Calculated properties

monoclinic ZnCdSiO$_{4}$ [#10] | DFT (PBEsol) | strong-absorption onset (α = 10 μm⁻¹): 3.348 eV | R(589 nm): 15.52 % | n at 589 nm: 2.299 | imaginary refractive index (589 nm): 0.038 | n at 193 nm: 2.107 | imaginary refractive index (193 nm): 0.677
rhombohedral BiMoF$_{6}$ [#148] | r2SCAN meta-GGA | strong-absorption onset (α = 10 μm⁻¹): 5.875 eV | R(589 nm): 7.816 % | n at 589 nm: 1.776 | imaginary refractive index (589 nm): 0.000 | n at 193 nm: 1.953 | imaginary refractive index (193 nm): 0.763
orthorhombic indium monosulfide [#58] | DFT-LDA (remark: doubtful: it relaxed to a cell whose proportions differ from the given one's by over 8%) | strong-absorption onset (α = 10 μm⁻¹): 1.783 eV | R(589 nm): 36.98 % | n at 589 nm: 4.011 | imaginary refractive index (589 nm): 0.588 | n at 193 nm: 1.823 | imaginary refractive index (193 nm): 2.178
PbCu3InS4 [Ama2] | r2SCAN meta-GGA | strong-absorption onset (α = 10 μm⁻¹): 1.831 eV | R(589 nm): 35.97 % | n at 589 nm: 3.721 | imaginary refractive index (589 nm): 0.977 | n at 193 nm: 1.927 | imaginary refractive index (193 nm): 2.050
trigonal HfLaSbO$_{6}$ [#149], +1% biaxial strain parallel to (11-20) | PBEsol0 | strong-absorption onset (α = 10 μm⁻¹): 6.592 eV | R(589 nm): 8.980 % | n at 589 nm: 1.856 | imaginary refractive index (589 nm): 0.000 | n at 193 nm: 2.345 | imaginary refractive index (193 nm): 0.066
tetragonal InTe [I4/mcm], +1.6% uniaxial strain along [001] | BEEF-vdW | strong-absorption onset (α = 10 μm⁻¹): 1.593 eV | R(589 nm): 47.55 % | n at 589 nm: 4.756 | imaginary refractive index (589 nm): 1.773 | n at 193 nm: 0.832 | imaginary refractive index (193 nm): 1.928
beta-silver bismuth selenide, P = 3 GPa | DFT-LDA | strong-absorption onset (α = 10 μm⁻¹): 1.240 eV | R(589 nm): 67.05 % | n at 589 nm: 6.048 | imaginary refractive index (589 nm): 4.874 | n at 193 nm: 1.092 | imaginary refractive index (193 nm): 1.476
BaAu2SiS3Se [P1] | DFT (PBEsol) | strong-absorption onset (α = 10 μm⁻¹): 2.398 eV | R(589 nm): 29.03 % | n at 589 nm: 3.324 | imaginary refractive index (589 nm): 0.192 | n at 193 nm: 1.926 | imaginary refractive index (193 nm): 1.872
wurtzite-stannite CZTS, P = 8 GPa | r2SCAN meta-GGA | strong-absorption onset (α = 10 μm⁻¹): 2.265 eV | R(589 nm): 26.12 % | n at 589 nm: 3.036 | imaginary refractive index (589 nm): 0.385 | n at 193 nm: 2.499 | imaginary refractive index (193 nm): 1.732 [expt.: Cu2ZnSnS4 (I-4) at ambient pressure: refractive index = 2.715 (at 400 nm, 300 K, spectroscopic ellipsometry)]
rhombohedral AgKC$_{2}$N$_{2}$ [#166] | RS-DDH | strong-absorption onset (α = 10 μm⁻¹): 6.593 eV | R(589 nm): 4.281 % | n at 589 nm: 1.522 | imaginary refractive index (589 nm): 0.000 | n at 193 nm: 1.938 | imaginary refractive index (193 nm): 0.006 [expt.: AgKC2N2 (P-31c): refractive index = 1.6035 (at 589 nm, greatest principal value)]
trigonal Al$_{5}$InAs$_{4}$P$_{2}$ [#156], P = 6 GPa | WC | strong-absorption onset (α = 10 μm⁻¹): 2.813 eV | R(589 nm): 32.32 % | n at 589 nm: 3.635 | imaginary refractive index (589 nm): 0.026 | n at 193 nm: 1.233 | imaginary refractive index (193 nm): 2.760
trigonal AlAgBaF$_{6}$ [#149], P = 1.5 GPa | r2SCAN meta-GGA | strong-absorption onset (α = 10 μm⁻¹): 6.804 eV | R(589 nm): 3.869 % | n at 589 nm: 1.490 | imaginary refractive index (589 nm): 0.000 | n at 193 nm: 1.693 | imaginary refractive index (193 nm): 0.051